DFT (r2SCAN) run on SrAg2InGe (Imm2, orthorhombic) finished: Sr-4d N(EF) per eV per Sr atom = 0.52, Ag-4d N(EF) per eV per Ag atom = 0.046, In-5s N(EF) per eV per In atom = 0.068, In-5p N(EF) per eV per In atom = 0.31, Ge-4s N(EF) per eV per Ge atom = 0.033, Ge-4p N(EF) per eV per Ge atom = 0.44
DFT (r2SCAN) run on Rb2Au3Sn2 (P21/c, monoclinic) finished: Au-5d N(EF) per eV per Au atom = 0.065, Sn-5s N(EF) per eV per Sn atom = 0.021, Sn-5p N(EF) per eV per Sn atom = 0.75
DFT (r2SCAN) run on HfTiCAs (P63mc) finished: Hf-5d N(EF) per eV per Hf atom = 0.76, Ti-3d N(EF) per eV per Ti atom = 1.18, C-2p N(EF) per eV per C atom = 0.12, As-4s N(EF) per eV per As atom = 0.012, As-4p N(EF) per eV per As atom = 0.33
DFT (r2SCAN) run on inverse Heusler Mn2NiGa (F-43m, cubic) finished: Mn-3d N(EF) per eV per Mn atom = 0.47, Ni-3d N(EF) per eV per Ni atom = 0.51, Ga-4s N(EF) per eV per Ga atom = 0.039, Ga-4p N(EF) per eV per Ga atom = 0.28
DFT (r2SCAN) run on NiPd8Ga2 (C2/m, monoclinic) finished: Ni-3d N(EF) per eV per Ni atom = 1.55, Pd-4d N(EF) per eV per Pd atom = 0.39, Ga-4s N(EF) per eV per Ga atom = 0.067, Ga-4p N(EF) per eV per Ga atom = 0.26
r2SCAN+rVV10 run on BaCa3Pd (I4mm, tetragonal) finished: Ba-5d N(EF) per eV per Ba atom = 1.09, Ca-3d N(EF) per eV per Ca atom = 0.45, Pd-4d N(EF) per eV per Pd atom = 0.048
DFT (r2SCAN) run on CaPt2Si2 (I4/mmm, tetragonal) finished: Ca-3d N(EF) per eV per Ca atom = 0.34, Pt-5d N(EF) per eV per Pt atom = 0.44, Si-3p N(EF) per eV per Si atom = 0.39
DFT (r2SCAN) run on Sr2LaCu9 (R-3m, rhombohedral) finished: Sr-4d N(EF) per eV per Sr atom = 0.88, La-5d N(EF) per eV per La atom = 1.38, La-4f N(EF) per eV per La atom = 0.089, Cu-3d N(EF) per eV per Cu atom = 0.12
DFT (r2SCAN) run on Sr9Tl4H (I4/m, tetragonal) finished: Sr-4d N(EF) per eV per Sr atom = 0.70, Tl-6s N(EF) per eV per Tl atom = 0.015, Tl-6p N(EF) per eV per Tl atom = 1.61, H-1s N(EF) per eV per H atom = 0.007
DFT (r2SCAN) run on BaMg4Ag (Pmma) finished: Ba-5d N(EF) per eV per Ba atom = 1.40, Ag-4d N(EF) per eV per Ag atom = 0.027
DFT (r2SCAN) run on Ca2Zn3Ge (Fmmm, orthorhombic) finished: Ca-3d N(EF) per eV per Ca atom = 0.52, Zn-3d N(EF) per eV per Zn atom = 0.007, Ge-4s N(EF) per eV per Ge atom = 0.013, Ge-4p N(EF) per eV per Ge atom = 0.40
DFT (r2SCAN) run on Ti4Nb3Sn (P4/mmm, tetragonal) finished: Ti-3d N(EF) per eV per Ti atom = 0.75, Nb-4d N(EF) per eV per Nb atom = 0.68, Sn-5s N(EF) per eV per Sn atom = 0.020, Sn-5p N(EF) per eV per Sn atom = 0.19
r2SCAN+U run on Sr4ZnFe3O12 (Im-3m) finished: Sr-4d N(EF) per eV per Sr atom = 0.018, Zn-3d N(EF) per eV per Zn atom = 0.053, Fe-3d N(EF) per eV per Fe atom = 0.091, O-2p N(EF) per eV per O atom = 0.42
DFT (r2SCAN) run on Sr2Ag3Zn4Sn (P-4m2, tetragonal) finished: Sr-4d N(EF) per eV per Sr atom = 0.87, Ag-4d N(EF) per eV per Ag atom = 0.047, Zn-3d N(EF) per eV per Zn atom = 0.007, Sn-5s N(EF) per eV per Sn atom = 0.037, Sn-5p N(EF) per eV per Sn atom = 0.53
DFT (r2SCAN) run on Y3Se2S (Immm, orthorhombic) finished: Y-4d N(EF) per eV per Y atom = 0.75, Se-4p N(EF) per eV per Se atom = 0.075, S-3p N(EF) per eV per S atom = 0.059
DFT (r2SCAN) run on Y2MgAu3Ga4 (P-4m2, tetragonal) finished: Y-4d N(EF) per eV per Y atom = 0.76, Au-5d N(EF) per eV per Au atom = 0.10, Ga-4s N(EF) per eV per Ga atom = 0.032, Ga-4p N(EF) per eV per Ga atom = 0.48
DFT (r2SCAN) run on La4Pt2In5 (P2/m) finished: La-5d N(EF) per eV per La atom = 0.88, La-4f N(EF) per eV per La atom = 0.10, Pt-5d N(EF) per eV per Pt atom = 0.13, In-5s N(EF) per eV per In atom = 0.045, In-5p N(EF) per eV per In atom = 0.51
DFT (r2SCAN) run on Ti2Co3Ir3 (Pmmm, orthorhombic) finished: Ti-3d N(EF) per eV per Ti atom = 0.41, Co-3d N(EF) per eV per Co atom = 0.70, Ir-5d N(EF) per eV per Ir atom = 0.52
DFT (r2SCAN) run on Ti5WAl2 (I4/mmm, tetragonal) finished: Ti-3d N(EF) per eV per Ti atom = 0.51, W-5d N(EF) per eV per W atom = 0.20, Al-3p N(EF) per eV per Al atom = 0.22
DFT (r2SCAN) run on La3Ag2Au (Cmmm, orthorhombic) finished: La-5d N(EF) per eV per La atom = 1.01, La-4f N(EF) per eV per La atom = 0.13, Ag-4d N(EF) per eV per Ag atom = 0.066, Au-5d N(EF) per eV per Au atom = 0.085
DFT (r2SCAN) run on CuPtSe4 (P2/m, monoclinic) finished: Cu-3d N(EF) per eV per Cu atom = 0.36, Pt-5d N(EF) per eV per Pt atom = 0.29, Se-4p N(EF) per eV per Se atom = 0.42
DFT (r2SCAN) run on La2Pt2Zn3 (C2/m, monoclinic) finished: La-5d N(EF) per eV per La atom = 0.79, La-4f N(EF) per eV per La atom = 0.089, Pt-5d N(EF) per eV per Pt atom = 0.15, Zn-3d N(EF) per eV per Zn atom = 0.008
DFT (r2SCAN) run on PdAg4Au2 (Cmmm) finished: Pd-4d N(EF) per eV per Pd atom = 0.28, Ag-4d N(EF) per eV per Ag atom = 0.045, Au-5d N(EF) per eV per Au atom = 0.085
DFT (r2SCAN) run on Ba2CuGe2Si (Fmmm, orthorhombic) finished: Ba-5d N(EF) per eV per Ba atom = 0.18, Cu-3d N(EF) per eV per Cu atom = 0.029, Ge-4s N(EF) per eV per Ge atom = 0.003, Ge-4p N(EF) per eV per Ge atom = 0.18, Si-3p N(EF) per eV per Si atom = 0.085
r2SCAN+rVV10 run on rock-salt praseodymium arsenide finished: Pr-5d N(EF) per eV per Pr atom = 0.080, As-4s N(EF) per eV per As atom = 0.00, As-4p N(EF) per eV per As atom = 0.093
DFT (r2SCAN) run on RhCu6Au (P4/mmm, tetragonal) finished: Rh-4d N(EF) per eV per Rh atom = 1.00, Cu-3d N(EF) per eV per Cu atom = 0.18, Au-5d N(EF) per eV per Au atom = 0.054
DFT (r2SCAN) run on Y3ScRh8 (R3m, rhombohedral) finished: Y-4d N(EF) per eV per Y atom = 0.34, Sc-3d N(EF) per eV per Sc atom = 0.39, Rh-4d N(EF) per eV per Rh atom = 0.51
DFT (r2SCAN) run on ScTa4S8 (P63/mmc) finished: Sc-3d N(EF) per eV per Sc atom = 0.21, Ta-5d N(EF) per eV per Ta atom = 0.80, S-3p N(EF) per eV per S atom = 0.091
DFT (r2SCAN) run on ZrRu2IrB (P4/mmm, tetragonal) finished: Zr-4d N(EF) per eV per Zr atom = 0.039, Ru-4d N(EF) per eV per Ru atom = 0.48, Ir-5d N(EF) per eV per Ir atom = 0.27, B-2p N(EF) per eV per B atom = 0.010
DFT (r2SCAN) run on PdAg7 (Fm-3m) finished: Pd-4d N(EF) per eV per Pd atom = 0.15, Ag-4d N(EF) per eV per Ag atom = 0.031
DFT (r2SCAN) run on CaMg3In4 (P4/mmm) finished: Ca-3d N(EF) per eV per Ca atom = 0.35, In-5s N(EF) per eV per In atom = 0.097, In-5p N(EF) per eV per In atom = 0.39
DFT (r2SCAN) run on SrYAu2Ga2 (P-3m1) finished: Sr-4d N(EF) per eV per Sr atom = 0.41, Y-4d N(EF) per eV per Y atom = 0.72, Au-5d N(EF) per eV per Au atom = 0.11, Ga-4s N(EF) per eV per Ga atom = 0.015, Ga-4p N(EF) per eV per Ga atom = 0.62